Computed values

Within r2SCAN ΔSCF on r2SCAN+rVV10 geometries, a surface In atom (bonded to 5 O; 1.5 Å below the adsorbate-free surface's top heavy atom) beside the adsorbed product of the step O-H* + MgCp2 → O-Mg(C5H5)* + CpH on hydroxylated bixbyite In2O3(111), with 3.4 bridging OH per nm² (coverage 0.56 per nm²) (remark: its lab check passed, but had no case like this; its calibration, in a metal, may not carry over; the product may have lower forms) is found to have an In 3d5/2 binding energy (referenced to the vacuum level of the adsorbate-free surface, calibrated to one measured line) of 448.75 eV.

Within r2SCAN ΔSCF on r2SCAN+rVV10 geometries, an In atom (bonded to 3 Cl, and to Ir of the surface) of intact adsorbed InCl3 on clean (111) surface of iridium (surface coverage 0.98 nm⁻²) (remark: its lab check passed, but had no case like this; its calibration, in a metal, may not carry over; at best metastable, as a reacted form is lower) is found to have an In 3d5/2 BE (vs. E<sub>F</sub>, one-point calibration to experiment) of 444.08 eV.

Within PBEsol ΔSCF on r2SCAN+rVV10 geometries, a surface In atom (bonded to 5 O, and to O of the adsorbate; 1.2 Å below the adsorbate-free surface's top heavy atom) beside the adsorbed product of the step O-Sn(OMe)3* + H2O → O-Sn(OH)(OMe)2* + MeOH (earlier: Sn(OMe)4 monomer binds at O-H and loses OMe as MeOH) on amorphous InGaZnO4 with 6.9 OH per nm² (coverage 0.86 per nm²) (remark: its lab check passed, but had no case like this; one small patch, and a learned potential made the glass; the surface is metastable, as it has a lower form; its calibration, in a metal, may not carry over; the product may have lower forms) is found to have an In 3d5/2 binding energy (referenced to the vacuum level of the adsorbate-free surface, calibrated to one measured line) of 449.33 eV.

Within r2SCAN ΔSCF on r2SCAN+rVV10 geometries, an In atom (bonded to 3 C, and to O of the surface) of intact adsorbed InMe3 on OH- and NH-covered beta-phase Si<sub>3</sub>N<sub>4</sub>(0001) (6.0 and 6.0 per nm², respectively) (surface coverage 0.67 nm⁻²) (remark: its lab check passed, but had no case like this; the surface is metastable, as it has a lower form; its calibration, in a metal, may not carry over) is found to have an In 3d5/2 binding energy (referenced to the vacuum level of the adsorbate-free surface, calibrated to one measured line) of 449.51 eV.

An In atom (bonded to 3 C, and to O of the surface) of intact adsorbed InMe3 on clean (001)-oriented monoclinic HfO<sub>2</sub> surface (surface coverage 0.95 nm⁻²) was studied in r2SCAN ΔSCF on r2SCAN+rVV10 geometries (remark: its lab check passed, but had no case like this; the surface is metastable, as it has a lower form; its calibration, in a metal, may not carry over), where its In 3d5/2 binding energy (referenced to the vacuum level of the adsorbate-free surface, calibrated to one measured line) equals 450.20 eV.

An In atom (bonded to Si of the surface) of reacted InCl3 (split into In (on Si) and 3 × Cl (on Ti)) on clean C54-TiSi<sub>2</sub>(001) (surface coverage 0.64 nm⁻²) was studied in r2SCAN ΔSCF on r2SCAN+rVV10 geometries (remark: its lab check passed, but had no case like this; the thin slab distorts; the surface is metastable, as it has a lower form; its calibration, in a metal, may not carry over; other products may be lower), where its In 3d5/2 BE (vs. E<sub>F</sub>, one-point calibration to experiment) equals 444.53 eV.